## Ag1 Pt4 (R-3m)
r2SCAN results
energy of formation: -0.01 eV/atom

## Cl1 Cu4 Na1 O9 P2 (P21/c)
r2SCAN+U results
energy of formation: -1.70 eV/atom

## F1 Mn1 P1 Sr1 (P4/nmm)
r2SCAN results
density: 4.37 g/cm³
energy above competing phases: -48 meV/atom
cohesive energy: 4.58 eV/atom

## P1 Sc2 Sn1 (P63/mmc)
r2SCAN results
volume: 21.7 Å³/atom